## triclinic GdIn7Se20 (30-1) surface (P1, no. 1)
r2SCAN+rVV10 results
surface energy: 0.24 J m⁻²

## tetragonal Al3SbP2 (100) surface (I-4m2, no. 119)
r2SCAN+rVV10 results
surface energy: 0.91 J m⁻²